First-principles data

Q: What does ωB97M-V/SMD//B3LYP-D4 with 12 explicit outer waters give for the reaction [Ta(H3SiO4)(OH)4(H2O)](aq) ⇌ [TaO(H3SiO4)(OH)3(H2O)]⁻(aq) + H⁺(aq) (ligand, in any protonation state: silicate) (remark: this method missed its lab check; the method's mean absolute error on like measurements is 1.6 log units)?
A: The pKa (25 °C) is 7.3 and the ΔG°_rxn(25 °C) is 41.9 kJ/mol.